Computed values

| formula | symmetry | system | method | remark | result | experiment |
|---|---|---|---|---|---|---|
| hexagonal Hf₄AuGeC₂ | P6̄m2 | - | PET-OMat-S (machine-learned potential) | - | softest optical mode frequency at q = 0 (negative if unstable) 48.79 cm-1 | - |
| orthorhombic InSbTe₃ | Cmm2 | - | rev-vdW-DF2 | - | volume 32.4 A^3/atom | - |
| mu-Nb₇Co₆ | - | - | r²SCAN+rVV10 | - | formation energy -0.09 eV per atom | - |
| rhombohedral HfSn₂Se₆ | R3̄ | biaxially strained by -1% in the (0001) plane | r²SCAN+D3(BJ) | - | volume 26.0 A^3/atom | - |
| Ca2ScSbO6 | Fm-3m | - | PBEsol | - | computed E_gap 3.85 eV | - |
| rhombohedral InGaP₂ | R3m | R3m ordering, 12% unlike pairs | PET-MAD-S 1.6+D3(BJ) (machine-learned potential) | - | energy measured from that of the R3m ordering with an unlike-pair fraction of 25% -0.958 meV atom⁻¹ | - |
| rhombohedral MgIn₂SiO₆ | R3̄ | keeping the MgY₂SiO₆ lattice | MACE-MPA-0 (machine-learned potential) | - | bulk modulus B 147 GPa | - |
| monoclinic C₆H₁₈Cl₄P₂Si | P2₁/c | pressure: 0.5 GPa | r²SCAN+D3(BJ) | - | computed E_gap 4.79 eV | - |
| orthorhombic Pt₃Ir₂Al | Cmmm | - | PBEsol | - | θD from the mean sound velocity 319.1 K | - |
| hexagonal OsO₂F₄ | P6₁ | biaxially strained by +1.5% in the (0001) plane | TASK | doubtful | electron band mass 4.87 m₀ | - |
| monoclinic VAu₄ | C2/m | +3.6% [010]/[100] shear strain | PBEsol | - | magnetic moment per atom 0.00 Bohr magnetons per atom | unstrained VAu4 (phase not stated): saturation moment per atom = 0.166 μB (4.2 K, at 44 kOe, ordered by annealing under compression) |
| Al2SSe2 | I41md | at 2 GPa | MN12-SX | - | onset energy of strong light absorption (abs. coeff. 10/μm) 4.947 eV; reflectivity R(λ = 589 nm) 14.91 %; 589 nm refractive index 2.258; imaginary part of the refractive index at 589 nm 0.000; 193 nm refractive index 3.017; imaginary part of the refractive index at 193 nm 1.755 | - |
| B2 TiRu | - | - | PBEsol | - | c44 93.81 GPa; Poisson's ratio (Voigt–Reuss–Hill average) 0.286; longitudinal wave speed cL in a polycrystal 6.684 km s⁻¹; polycrystalline transverse sound velocity 3.658 km s⁻¹; θD from the mean sound velocity 502.5 K | - |
| Ta3NbW2Ru2 | Pmm2 | - | PBEsol+DMFT | - | largest persistent d-electron local moment in the paramagnet 0.062 μ_B; highest instantaneous on-site magnetic moment of the d electrons 1.708 μ_B; mass enhancement m*/m 1.063 | - |
| hexagonal tin (Sn) | P6/mmm | - | SOGGA | - | electronic DOS in a window of about ±0.2 eV centered on the Fermi energy 0.469 states/eV per atom; mean Fermi velocity ⟨vF⟩ 14.72 10⁵ m/s | - |
| cubic lithium superoxide (LiO₂) | Fm3̄m | - | MACE-MPA-0 (machine-learned potential) | - | formation energy -0.19 eV per atom | - |